First-principles data

## bare Cu(111), reaction HfCl4 → HfCl3* + Cl* at a full inhibitor layer of ethanethiol (bound by EtSH → C2H5S* + ½ H2; 6.1 per nm²), 1.48 nm² cell
r2SCAN+rVV10 results
remark: not checked against measurements; a product has no bond to the surface, and might desorb; includes a rearrangement of the surface; the inhibitors move aside, over an unknown barrier
reaction energy to the adsorbed products, relative to the separated reactants: 0.04 eV

## SiH$_2$F(ads) → SiHF(ads) + H(ads) on NiSi(111) with mixed Ni/Si termination
RPBE//rev-vdW-DF2 results
remark: not checked against measurements
ΔE$_r$ (each adsorbed species calculated separately): -0.50 eV

## the reaction Si3H8* → SiH3SiH2SiH2* + H* on Si-terminated TiSi(210) (axes b < c < a)
optB88-vdW//rev-vdW-DF2 results
remark: not checked against measurements; an adsorbate has partly split
ΔE$_r$ (each adsorbed species calculated separately): -0.22 eV

## the reaction CHC(O)CCHCHC* → CCHCHCCO* + CH* on Rh(211)
optB88-vdW//rev-vdW-DF2 results
remark: not checked against measurements
ΔE$_r$ (each adsorbed species calculated separately): -0.14 eV

## amorphous SiO2 with 4.1 OH per nm², reaction O-H* + Hf(MeCp)2Me2 → O-Hf(MeCp)2Me* + CH4 (Hf(MeCp)2Me2 = dimethylbis(methylcyclopentadienyl)hafnium) at a full inhibitor layer of acetic acid (bound by AcOH + OH* → C2H3O2* + H2O; 3.4 per nm²), 1.45 nm² cell
ωB97M-V//r2SCAN+rVV10 results
remark: not checked against measurements; a spectator ligand has slipped on or left its metal; one patch of a glass that a learned potential made; the slab has a lower form
reaction energy to the adsorbed products, relative to the separated reactants: 0.04 eV

## H atom transfer from adsorbed CH$_2$CHC to the Si-terminated NiSi$_2$(111) surface, leaving CHCHC*
r2SCAN+rVV10//rev-vdW-DF2 results
remark: not checked against measurements
ΔE$_r$ (each adsorbed species calculated separately): 0.15 eV

## hydroxylated monoclinic ZrO$_2$($\bar{1}$11) with 4.5 bridging OH nm⁻², reaction O-H* + Ru(EtCp)2 → O-Ru(EtCp)* + EtCpH (Ru(EtCp)2 = bis(ethylcyclopentadienyl)ruthenium) at a full inhibitor layer of butanethiol (bound by BuSH + OH* → C4H9S* + H2O; 3.0 per nm²), lateral cell area: 1.33 nm²
rev-vdW-DF2//r2SCAN+rVV10 results
remark: not checked against measurements; other bonds change too
reaction energy to the adsorbed products, relative to the separated reactants: 0.59 eV
reaction energy from the separated reactants to the separated products: 1.39 eV

## clean W(110) surface, reaction ethanedithiol → S* + C2H4* + S* + H* + H* (in which further bonds part too; ethanedithiol = 1,2-ethanedithiol), lateral cell area: 1.13 nm²
optB88-vdW//r2SCAN+rVV10 results
remark: not checked against measurements; other bonds change too
ΔE$_{rxn}$ (separated reactants → adsorbed products, surface annealed): -8.36 eV

## CH$_3$C(CH$_2$)N* dissociation into CH$_3$CCH$_2$* and N* on the N-terminated ε-TaN(10$\bar{1}$1) surface
optB88-vdW//rev-vdW-DF2 results
remark: not checked against measurements
ΔE$_r$ (each adsorbed species calculated separately): -0.17 eV

## hydrogenated amorphous silicon carbide (a-SiC:H, 42 at.% H, Si$_{40}$C$_{44}$H$_{60}$ cell), reaction Si-CH3 + NH3 → Si-NH2 + CH4 of one molecule with one Si-CH3 bond, for cleavage of one typical Si–C bond of length 1.89 Å, Si center bound to 4 C, departing C bound to 3 H and 1 Si, angles at C of 104°, 109° and 122° to the bond
r2SCAN on r2SCAN+rVV10 geometries results
remark: the same calculation in r2SCAN+rVV10 missed its lab check on reaction energies; the glass is a bond-switching model
E(reacted glass) + E(gas-phase by-product) − E(pristine glass) − E(gas-phase reactant): -0.80 eV

## bare Ru(0001), reaction [C5HF6O2]* + HfCl4 → Cl* + [C5HF6O2]HfCl3* at a full inhibitor layer of hexafluoroacetylacetone (enol) (bound by Hhfac → C5HO2F6* + ½ H2; 2.5 per nm²), 1.57 nm² cell
rev-vdW-DF2//r2SCAN+rVV10 results
remark: not checked against measurements
reaction energy to the adsorbed products, relative to the separated reactants: -0.15 eV

## Si(100)-(2×1):Cl with one Cl on each dimer atom, etch step (*Si)2(*SiCl)Si• + F2(g) → (*Si)2(*SiCl)SiF + F(g) (the dangling bond taking F from F2), lateral cell area of 1.18 nm²
HSE06-D3(BJ)//r2SCAN+rVV10 results
remark: not checked against measurements; its electronic state is in doubt; other bonds change too
E(adsorbed products) − E(separated reactants): -7.41 eV
E$_{des}$(product): 3.32 eV

## reaction H2* → 2 H* on Mo(110) precovered with 1.1 PhEt per nm², 1.75 nm² cell, PhEt: ethylbenzene
r2SCAN+rVV10//rev-vdW-DF2 results
remark: not checked against measurements; it may split as it lands
ΔE$_r$ (each adsorbed species calculated separately): -1.13 eV

## the reaction BHOC(CF3)(CHC(CF3)(O))* → BOC(CF3)(CHC(CF3)(O))* + H* on Ir(211)
rev-vdW-DF2 results
remark: not checked against measurements
ΔE$_r$ (each adsorbed species calculated separately): -1.13 eV

## formation of NH* and H* from NH$_2$* on the Mo/N-terminated β-Mo$_2$N(001) slab
r2SCAN+rVV10//rev-vdW-DF2 results
remark: not checked against measurements
ΔE$_r$ (each adsorbed species calculated separately): -0.14 eV

## SiI$_3$CH$_2$CHCH$_2$* -> SiI$_2$CH$_2$CHCH$_2$* + I* on RhSi(011) with the MnP structure, Si-terminated, in the b < a < c setting
r2SCAN+rVV10//rev-vdW-DF2 results
remark: not checked against measurements
ΔE$_r$ (each adsorbed species calculated separately): -1.66 eV